Simulation summary

Ca₃MgO₄ (space group Cmmm), Li_{Mg}, at the defect's most favorable μ limit
functional: r²SCAN with HSE06 band edges
remark: further charges may be stable
defect formation energy at mid-gap: -0.94 eV

ZnScInS₄ (space group Imma), (110) facet, terminated by a half-occupied layer of Zn over ScInS₄, from the bulk band edges
functional: DFT (r2SCAN)
EA: 4.7 eV